{"formula": "SeSn2Te", "sg": "Cm", "xc": "r2SCAN+rVV10", "volumetric mass density [g/cm³]": 6.151, "avg. NN distance rNN [Å]": 2.801, "a-axis lattice constant [Å]": 11.97, "unit cell dimension b [Å]": 4.323, "lattice parameter c [Å]": 4.635, "cell angle beta (conventional cell) [degrees]": 91.73}